Compound, Symmetry, Functional, Formation energy per atom [eV/atom]
K2AgCr2O8·2H2O, "P-1, triclinic", r2SCAN, -1.52
Mn5Ga3Ge2, "Cmcm, orthorhombic", r2SCAN, -0.12
Au6ZnGe2, "C2/m, monoclinic", r2SCAN, 0.04
Fe2Rh4ZnAl, "P4/mmm, tetragonal", r2SCAN, -0.60
Ta5Mo4Rh, P4/mmm, r2SCAN, -0.27
CrAsS3, "Pnma, orthorhombic", r2SCAN+rVV10, -0.61
InPTe4, "P-42c, tetragonal", r2SCAN+rVV10, -0.05
Sr3Ag3In8, "Immm, orthorhombic", r2SCAN, -0.42